First-principles data

Task: estimate the r²SCAN+rVV10 result for a (0001) slab of hexagonal sodium bismuthide (No. 194) (Na termination above NaBi).
Answer: surface energy per unit area 0.33 J/m^2

Q: What does r2SCAN meta-GGA give for a (100) slab of tin(IV) pyrophosphate (No. 2) (2 O termination above O)?
A: The surface energy per unit area is 1.09 J/m^2.

Task: estimate the r2SCAN meta-GGA result for the (111) surface of ZrMnRh2 (P4/mmm) (ending in ZrMnRh2 over ZrMnRh2).
Answer: surface energy per unit area 1.96 J/m^2

Task: estimate the r²SCAN+U result for a (10-10) slab of 2H-silver ferrite (AgO2 termination above 2 Fe).
Answer: surface energy per unit area 0.82 J/m^2

Task: estimate the r2SCAN meta-GGA result for a (100) slab of indium monoxide (No. 139) (InO termination above InO).
Answer: surface energy per unit area 0.77 J/m^2

Q: What does r2SCAN meta-GGA give for the (11-2) surface of KGdW2O8 (C2/c) (ending in 2 O over O)?
A: The surface energy per unit area is 0.74 J/m^2.

Task: estimate the r2SCAN meta-GGA result for a (10-10) slab of barium cadmium tantalate (No. 164) (a half-occupied layer of BaCdO termination above 2 O).
Answer: surface energy per unit area 1.10 J/m^2

Task: estimate the r²SCAN+U result for a (100) slab of Fe(SeO3)F (No. 14) (O termination above FeO).
Answer: surface energy per unit area 0.76 J/m^2

Task: estimate the r2SCAN meta-GGA result for a (10-10) slab of LaScPt2Si2 (No. 164) (a half-occupied layer of LaSc termination above PtSi).
Answer: surface energy per unit area 1.89 J/m^2

Task: estimate the r2SCAN meta-GGA result for a (010) slab of monazite-type lanthanum arsenate (No. 14) (a half-occupied layer of O termination above O).
Answer: surface energy per unit area 0.64 J/m^2

Q: What does r²SCAN+rVV10 give for a (110) slab of BaSb3 (No. 12) (Sb termination above Ba)?
A: The surface energy per unit area is 0.67 J/m^2.

Task: estimate the r2SCAN meta-GGA result for a (110) slab of RhZn13 (No. 12) (2 Zn termination above Zn).
Answer: surface energy per unit area 1.06 J/m^2